First-principles data

bare rutile GeO2(110), ordered monolayer of the carboxylic acid C13H26O2 (R-COOH → RCOO* + H*, R = dodecyl, H* on a surface anion), 4.2 molecules per nm², 3 per cell; BEEF-vdW on rev-vdW-DF2 geometries (remark: not checked against measurements; sensitive to the slab's thickness; protons moved, so the layer isn't quite the equation's product); monolayer formation energy per molecule from the uncoated substrate and the vapor (negative values favorable): -1.85 eV
clean NiAl(110) surface, ordered monolayer of the carboxylic acid C7H5F9O2 (R-COOH → RCOO* + ½ H2, R = 1H,1H,2H,2H-perfluorohexyl), 2.47 molecules per square nanometre, with 2 in the computational cell; rev-vdW-DF2 (remark: not checked against measurements); monolayer formation energy per molecule from the uncoated substrate and the vapor (negative values favorable): -1.86 eV; area-normalized reaction energy with respect to the uncoated substrate and the vapor (negative values favorable): -4.6 eV/nm²; work function of the bare surface: 4.89 eV
clean Ni(111) single-crystal surface, ordered monolayer of the carboxylic acid C13H23F3O2 (R-COOH → RCOO* + ½ H2, R = 12,12,12-trifluorododecyl), 3.85 molecules per square nanometre, with 1 in the computational cell; rev-vdW-DF2 (remark: not checked against measurements); monolayer formation energy per molecule from the uncoated substrate and the vapor (negative values favorable): -1.76 eV; area-normalized reaction energy with respect to the uncoated substrate and the vapor (negative values favorable): -6.8 eV/nm²; work function of the bare surface: 5.37 eV